At the r2SCAN level, a Si dangling bond backed by two O and one Si near the SiO₂/Si(001) interface (model 2) (0.9 Å into the amorphous SiO2 from interface 1, total charge 0, reaction: Si-H + HCl → Si-Cl + H2) (remark: one path at one site in one model; not checked against measurements) shows an energy of the initial state relative to the neutral passivated site alone and HCl in the gas of -0.11 eV, an energy of the transition state relative to the neutral passivated site alone and HCl in the gas of 1.33 eV, an energy of the final state relative to the neutral passivated site alone and HCl in the gas of -0.06 eV and a reaction energy from separated reactants to separated products of -0.76 eV.